Calculated properties

Compound & System & Method & Remark & Result \\
\hline
OH-terminated amorphous SiO$_2$ (4.1 OH nm⁻²) & band of the O-H stretch of hydrogen-bonded OH bonded to Si (the higher in wavenumber of 2 such; one mode per cell) at the reacting site after the step O-H* + SiH3(NiPr2) → O-SiH3* + HNiPr2, 1.5 nm² surface cell & r²SCAN+rVV10 & one small patch, and a learned potential made the glass; the product may have lower forms & mean length of the bonds involved in the stretch 0.973 Å; Cartesian IFC between the bonded atoms in the bond direction 44.3 eV/Å²; hydrogen-to-oxygen distance in the hydrogen bond 1.90 Å \\
Si(100)-(2×1) with the dangling bond of each dimer atom saturated by H & band of the Si-H stretch of SiH bonded to three Si (2 modes per cell) at the reacting site before the step Si-H* + HfCp(NMe2)3 → Si-Hf(C5H5)(NMe2)2* + HNMe2, 1.2 nm² surface cell & PBEsol & - & mean length of the bonds involved in the stretch 1.506 Å \\
β-Si$_3$N$_4$(0001) with 6.0 NH$_2$/nm² and 6.0 NH/nm² & band of the C-C stretch of CH bonded to two C and Hf (mixed with the bend of CH bonded to two C and Hf; the 2nd highest in wavenumber of 3 such; 6 modes per cell) at the reacting site after the step N-H* + Hf(MeCp)2Me(OMe) → N-Hf(MeCp)2(OMe)* + CH4, 1.5 nm² surface cell & PBEsol & the product may have lower forms & mean length of the bonds involved in the stretch 1.417 Å \\